First-principles data

1. MgZnSe2 (Pna21), (100) surface, 10.6 Å film: HSE06 mean distance to the nearest neighbour 2.445 Å, distance between the film's outermost nuclei 8.796 Å, shortest distance between two atoms 2.334 Å
2. TiRhCoZn (F-43m), (110) surface, 6.2 Å film: HISS (remark: doubtful: it includes the strain energy of another functional's geometry) surface energy 2.63 J/m2
3. Ti4SnBiN2 (P-6m2): AM05 density of states within about 0.2 eV of the Fermi level 0.610 states/eV per atom
4. Ca2PbI6 (P-31m): LDA calculated widest gap near the Fermi level 3.181 eV, calculated gap between filled and empty levels 3.181 eV